Simulation summary

Within rigid-ion Morse (force field), rhombohedral MgScAlO4 (space group R3m, No. 160) (uniaxial [11-20] strain of +0.8%) is found to have a strain energy of 0.389 meV/atom and an applied uniaxial stress (σ > 0 for tension) of 1.408 GPa.

orthorhombic Fe2CuNi5 (space group Pmmm, No. 47) (+1% biaxial strain in (001), no Poisson relaxation) was studied in EAM (force field), where its strain energy equals 2.138 meV/atom and its average in-plane stress (tensile positive) equals 2.954 GPa.

Within DFT (PBEsol), rhombohedral TiRuO3 (space group R3c, No. 161) (-3% biaxial strain in (0001), no Poisson relaxation) is found to have a strain energy of 30.63 meV/atom and an average in-plane stress (tensile positive) of -17.15 GPa.

Within DFT (PBEsol), cubic Sr2TiSnO6 (space group Fm-3m, No. 225) (+2% biaxial strain in (001), no Poisson relaxation) is found to have a strain energy of 11.57 meV/atom and an average in-plane stress (tensile positive) of 7.341 GPa.

monoclinic Ba2LaNbO6 (space group C2/m, No. 12) (+2% biaxial strain parallel to (100)) was studied in PET-MAD-S 1.6 (machine-learned potential), where its strain energy equals 9.837 meV/atom and its average in-plane stress (tensile positive) equals 4.738 GPa.

KLi4NbO5 (space group P-1) (+3% biaxial strain in the (001) plane, other dimensions held) was studied in PET-OMAD-S+D3(BJ) (machine-learned potential), where its strain energy equals 12.96 meV/atom and its average in-plane stress (tensile positive) equals 6.253 GPa.

Within DFT (PBEsol), cubic Cs2TeI6 (space group Fm-3m, No. 225) (sheared by +2.4% between the [110] and [001] axes) is found to have a strain energy of 0.596 meV/atom and a shear stress component of 0.184 GPa.

α-quartz SiO2 (space group P3221) (+3% uniaxial strain along [1-100], other dimensions held) was studied in non-SCC DFTB (tight binding), where its strain energy equals 2.701 meV/atom and its applied uniaxial stress (σ > 0 for tension) equals 2.445 GPa.

α-NiS (-1.2% biaxial strain parallel to (0001)) was studied in PET-OMat-S (machine-learned potential), where its strain energy equals 1.561 meV/atom and its average in-plane stress (tensile positive) equals -1.871 GPa.

Within DFT (PBE), rhombohedral BaTiO3 (+0.8% biaxial strain parallel to (10-10)) is found to have a strain energy of 0.604 meV/atom and an average in-plane stress (tensile positive) of 1.026 GPa.

monoclinic MgZn2O3 (space group Cm, No. 8) (+0.8% biaxial strain parallel to (001)) was studied in rigid-ion Morse (force field), where its strain energy equals 0.722 meV/atom and its average in-plane stress (tensile positive) equals 1.200 GPa.

hexagonal WMoS2Se2 (space group P-6m2, No. 187) (+1% biaxial strain parallel to (0001)) was studied in PET-OMAD-S+D3(BJ) (machine-learned potential), where its strain energy equals 3.061 meV/atom and its average in-plane stress (tensile positive) equals 2.713 GPa.

trigonal ScGe2SbTe5 (space group P3m1, No. 156) (-1% biaxial strain parallel to (0001)) was studied in rev-vdW-DF2, where its strain energy equals 1.561 meV/atom and its average in-plane stress (tensile positive) equals -0.865 GPa.

Within MACE-MPA-0 (machine-learned potential), orthorhombic Ru2Rh3CoAl6 (space group Pmmm, No. 47) (uniaxial [001] strain of -2%) is found to have a strain energy of 5.130 meV/atom and an applied uniaxial stress (σ > 0 for tension) of -6.181 GPa.

Within MACE-MPA-0 (machine-learned potential), rhombohedral Sn6Ge3Si (space group R3m, No. 160) (+1.6% biaxial strain parallel to (0001)) is found to have a strain energy of 3.520 meV/atom and an average in-plane stress (tensile positive) of 1.141 GPa.

monoclinic Nb3AsP2 (space group C2, No. 5) (+2.4% biaxial strain in (100), no Poisson relaxation) was studied in DFT (PBEsol), where its strain energy equals 24.81 meV/atom and its average in-plane stress (tensile positive) equals 9.708 GPa.

Within DFT (r2SCAN), RbLaTa2O7 (space group P4/mmm) (+3% biaxial strain in the (110) plane, other dimensions held) is found to have a strain energy of 14.55 meV/atom and an average in-plane stress (tensile positive) of 4.965 GPa.

Within SevenNet-l3i5 (machine-learned potential), tetragonal RbCuScN2 (space group P-4m2, No. 115) (uniaxial ε_[100] = +3%, ε_⊥ = 0) is found to have a strain energy of 5.103 meV/atom and an applied uniaxial stress (σ > 0 for tension) of 2.825 GPa.

orthorhombic Ti2PtNiSi2 (space group Pmn2_1, No. 31) (+1.5% biaxial strain parallel to (010)) was studied in SevenNet-l3i5 (machine-learned potential), where its strain energy equals 4.824 meV/atom and its average in-plane stress (tensile positive) equals 3.593 GPa.

SnSi4C5 (space group R3m) (+0.8% uniaxial strain along [0001]) was studied in MACE-MPA-0 (machine-learned potential), where its strain energy equals 0.933 meV/atom and its applied uniaxial stress (σ > 0 for tension) equals 3.196 GPa.

rhombohedral ScInN2 (space group R-3m, No. 166) (+2% biaxial strain parallel to (0001)) was studied in DFT (PBE), where its strain energy equals 11.65 meV/atom and its average in-plane stress (tensile positive) equals 7.638 GPa.

Within PET-OMAD-S (machine-learned potential), moissanite-6H (SiC) (+0.8% biaxial strain parallel to (0001)) is found to have a strain energy of 2.303 meV/atom and an average in-plane stress (tensile positive) of 4.405 GPa.

Within DFT (r2SCAN), chalcopyrite CuGaS2 (space group I-42d, No. 122) (+2.4% biaxial strain parallel to (100)) (remark: doubtful) is found to have a strain energy of 6.480 meV/atom.

monoclinic Au3InSb (space group P2/m, No. 10) (uniaxial [001] strain of +3%) was studied in DFT (PBEsol) (remark: doubtful), where its strain energy equals 2.439 meV/atom.